Q: What does r2SCAN give for the (1 1 1) facet of intermetallic MnNiRhIn (No. 216)?
A: The surface energy σ is 1.81 J/m^2.

Q: What does r2SCAN give for the (10-10) surface of Li4Pt3Si (R32)?
A: The surface energy σ is 1.19 J/m^2.

Q: What does r2SCAN give for the (310) surface of Mg3AlN (Pm-3m)?
A: The surface energy σ is 1.02 J/m^2.

Task: estimate the r2SCAN result for the (1 1 1) facet of Mo₂MnB₂ (molybdenum manganese boride) (No. 127).
Answer: surface energy σ 3.38 J/m^2

Q: What does r²SCAN+rVV10 give for the (2 1̄ 2) facet of Cd₃Zn₂TeSe₄ (No. 1)?
A: The surface energy σ is 0.47 J/m^2.

Task: estimate the r2SCAN result for the (1 0 1) facet of chalcopyrite ZnSnAs₂.
Answer: surface energy σ 0.66 J/m^2

Task: estimate the r2SCAN result for the (310) surface of Ru2O5 (C2/c).
Answer: surface energy σ 1.17 J/m^2

Q: What does r2SCAN give for the (1 1 0) facet of Co₅Al₄Si (cobalt aluminum silicide) (No. 123)?
A: The surface energy σ is 2.13 J/m^2.

Q: What does r²SCAN+U give for the (01-12) surface of MgNi4O8 (R-3m) (remark: may be polar)?
A: The surface energy σ is 1.18 J/m^2.

Q: What does r2SCAN give for the (1 1 0) facet of TiMn₂B₄ (titanium manganese boride) (No. 71)?
A: The surface energy σ is 2.79 J/m^2.

Task: estimate the r2SCAN result for the (111) surface of Cu2CdGeTe2Se2 (C2) (remark: may be polar).
Answer: surface energy σ 0.42 J/m^2

Task: estimate the r2SCAN result for the (1 2 1) facet of K₅Te₃ (potassium telluride) (No. 87).
Answer: surface energy σ 0.23 J/m^2

Q: What does r2SCAN give for the (1 1 0) facet of half-Heusler MgNiBi (No. 216) (spin-paired calculation)?
A: The surface energy σ is 0.93 J/m^2.

Task: estimate the r2SCAN result for the (4 0 1̄) facet of intermetallic LaTi₂Pd₂ (No. 12).
Answer: surface energy σ 1.19 J/m^2

Q: What does r²SCAN+rVV10 give for the (1 1 1) facet of intermetallic MoGa₂ (No. 70)?
A: The surface energy σ is 1.81 J/m^2.

Task: estimate the r2SCAN result for the (0 0 1) facet of ZrMoN (zirconium molybdenum nitride) (No. 129).
Answer: surface energy σ 1.48 J/m^2

Q: What does r2SCAN give for the (0 2 1) facet of Cu₂ZnGeTeS₃ (No. 8) (remark: may be polar)?
A: The surface energy σ is 0.45 J/m^2.

Q: What does r2SCAN give for the (102) surface of BeAl2SiN4 (I-4)?
A: The surface energy σ is 2.59 J/m^2.

Q: What does r2SCAN give for the (102) surface of LaZnSbO (P4/nmm)?
A: The surface energy σ is 0.54 J/m^2.

Task: estimate the PBEsol result for the (1 0 0) facet of intermetallic Mg₂Ni₇ (No. 12).
Answer: surface energy σ 2.12 J/m^2

Q: What does r²SCAN+rVV10 give for the (111) surface of Ca2GaSbS5 (Pnma)?
A: The surface energy σ is 0.44 J/m^2.

Task: estimate the r2SCAN result for the (1 0 1̄) facet of double perovskite La₂MgTiO₆.
Answer: surface energy σ 1.32 J/m^2

Task: estimate the r2SCAN result for the (1 1 0) facet of Sc₃CdN (scandium cadmium nitride) (No. 221).
Answer: surface energy σ 1.85 J/m^2

Q: What does r2SCAN give for the (101̄1) facet of intermetallic Fe₃CoGa (No. 166)?
A: The surface energy σ is 2.40 J/m^2.

Task: estimate the r2SCAN result for the (11-3) surface of Sr2CaMoO6 (P21/c).
Answer: surface energy σ 1.04 J/m^2

Q: What does r2SCAN give for the (0 1 1) facet of Li₂B₂S₅ (No. 63)?
A: The surface energy σ is 0.13 J/m^2.

Task: estimate the r2SCAN result for the (3 1 1) facet of BaSrYNbO₆ (No. 216) (remark: perhaps lowered by a distortion).
Answer: surface energy σ 1.22 J/m^2

Task: estimate the r2SCAN result for the (1 1 2) facet of Hf₃SiO₈ (No. 121).
Answer: surface energy σ 1.66 J/m^2

Task: estimate the r2SCAN result for the (1 0 7) facet of Co₂Sc₂O₃Se₂ (No. 71).
Answer: surface energy σ 0.70 J/m^2

Task: estimate the r²SCAN+rVV10 result for the (1 1 2) facet of ordered Mg₀.₅Zn₀.₅S (No. 115).
Answer: surface energy σ 0.72 J/m^2

Task: estimate the r2SCAN result for the (1 1 0) facet of Ti₆Al₂N (titanium aluminum nitride) (No. 139).
Answer: surface energy σ 1.92 J/m^2

Task: estimate the r²SCAN+rVV10 result for the (1 1 0) facet of InTeS (No. 14).
Answer: surface energy σ 0.45 J/m^2